the reaction Ir(MeCp)(chd)(g) → Ir(s) + chd(g) + 17/18 cyclo[C(CH2)CHCHCHCH](g) + 1/3 CH4(g), chd: 1,3-cyclohexadiene
functional: ωB97M(2) with measured sublimation enthalpies
remark: the same calculation in ωB97M-V missed its lab check
298 K reaction enthalpy: 1.58 eV

reaction Ru(EtCp)2(g) + Al(CH3)3(g) → RuAl(s) + 17/7 cyclo[C(CHCH3)CHCHCHCH](g) + 53/14 H2(g)
functional: CCSD(T) with measured sublimation enthalpies and rev-vdW-DF2's formation energy of the solid
298 K reaction enthalpy: 2.94 eV

reaction MoO2(acac)2(g) + 9 H2(g) → Mo(s) + 5 C2H4(g) + 6 H2O(g), acac: acetylacetonate
functional: ωB97M(2) with measured sublimation enthalpies
remark: the same calculation in ωB97M-V missed its lab check
298 K reaction enthalpy: 0.85 eV

reaction CoCp(CO)2(g) + 4 SiH2I2(g) → CoSi2(s) + CpH(g) + 2 SiI4(g) + 2 CO(g) + 7/2 H2(g)
functional: ωB97M-V with measured sublimation enthalpies and rev-vdW-DF2's formation energy of the solid
remark: this method missed its lab check
298 K reaction enthalpy: -1.71 eV

reaction Ni(dmap)2(g) + SiH4(g) → NiSi(s) + 2 CH3N(CH3)CH2C(CH3)O(g) + 3 H2(g), dmap: 1-dimethylamino-2-propoxide
functional: ωB97M(2) with measured sublimation enthalpies and rev-vdW-DF2's formation energy of the solid
remark: the same calculation in ωB97M-V missed its lab check
298 K reaction enthalpy: 0.44 eV

reaction NbI5(g) + Si2Cl6(g) + 11/2 H2(g) → NbSi2(s) + 6 HCl(g) + 5 HI(g)
functional: ωB97M-V with measured sublimation enthalpies and rev-vdW-DF2's formation energy of the solid
remark: this method missed its lab check
298 K reaction enthalpy: 4.30 eV

the reaction Ti(N(CH3)2)3Cp(g) + 3 AlH3(N(CH3)3)(g) → Al3Ti(s) + 3 N(CH3)3(g) + 3 CH3NCH2(g) + 3/2 C2H4(g) + 3/2 H2(g) + 2 CH4(g)
functional: ωB97M-V with measured sublimation enthalpies and rev-vdW-DF2's formation energy of the solid
remark: this method missed its lab check
298 K reaction enthalpy: 1.51 eV

reaction Cu(hfac)2(g) + 2 [AlI3]2(g) + 4 H2(g) → CuAl2(s) + 2 Al(hfac)I2(g) + 8 HI(g), hfac: hexafluoroacetylacetonate
functional: ωB97M-V with measured sublimation enthalpies and rev-vdW-DF2's formation energy of the solid
remark: this method missed its lab check
298 K reaction enthalpy: 4.39 eV

heterogeneous reaction TiF₄(gas) + 3 SiH₃CH₃(gas) → TiSi₂(solid) + SiF₄(gas) + 3 H₂(gas) + 3 CH₄(gas)
functional: CCSD(T) with measured sublimation enthalpies and rev-vdW-DF2's formation energy of the solid
298 K reaction enthalpy: -3.26 eV

reaction Ir(EtCp)(cod)(g) + SiCl4(g) + 9/2 H2(g) → IrSi(s) + cyclo[C(CHCH3)CHCHCHCH](g) + 2 C2H4(g) + C2H2(g) + 2 CH4(g) + 4 HCl(g), cod: 1,5-cyclooctadiene
functional: ωB97M(2) with measured sublimation enthalpies and rev-vdW-DF2's formation energy of the solid
remark: the same calculation in ωB97M-V missed its lab check
298 K reaction enthalpy: 4.74 eV

reaction 2 Ni(acac)2(g) + 1/2 Si2Cl6(g) + 31/2 H2(g) → Ni2Si(s) + 10 C2H4(g) + 3 HCl(g) + 8 H2O(g), acac: acetylacetonate
functional: CCSD(T) with measured sublimation enthalpies and rev-vdW-DF2's formation energy of the solid
298 K reaction enthalpy: 1.03 eV

the reaction Mo((CH3)3CN)2(N(CH3)2)2(g) + 2/3 Si3H8(g) → MoSi2(s) + (CH3)3CNH2(g) + CH3C(CH2)CH3(g) + 2 CH3NCH2(g) + 19/6 H2(g) + 1/2 N2(g)
functional: ωB97M(2) with measured sublimation enthalpies and rev-vdW-DF2's formation energy of the solid
remark: the same calculation in ωB97M-V missed its lab check
298 K reaction enthalpy: -0.59 eV

reaction Ru(dmbd)(CO)3(g) + 15 H2O(g) → Ru(s) + 9 CO2(g) + 20 H2(g), dmbd: 2,3-dimethylbutadiene
functional: CCSD(T) with measured sublimation enthalpies
298 K reaction enthalpy: 6.29 eV

WSi₂(s) formation via WCl₆(g) + 5 SiH₂Cl₂(g) → WSi₂(s) + 3 SiCl₂(g) + 10 HCl(g)
functional: ωB97M(2) with measured sublimation enthalpies and rev-vdW-DF2's formation energy of the solid
remark: the same calculation in ωB97M-V missed its lab check
298 K reaction enthalpy: 6.65 eV

reaction 21 AlH3(N(CH3)3)(g) + 2 RhF6(g) → Rh2Al9(s) + 12 AlF(g) + 21 N(CH3)3(g) + 63/2 H2(g)
functional: ωB97M(2) with measured sublimation enthalpies and rev-vdW-DF2's formation energy of the solid
remark: the same calculation in ωB97M-V missed its lab check
298 K reaction enthalpy: -21.15 eV

reaction TiBr4(g) + 1/2 Si2Cl6(g) + 7/2 H2(g) → TiSi(s) + 4 HBr(g) + 3 HCl(g)
functional: ωB97M-V with measured sublimation enthalpies and rev-vdW-DF2's formation energy of the solid
remark: this method missed its lab check
298 K reaction enthalpy: 4.23 eV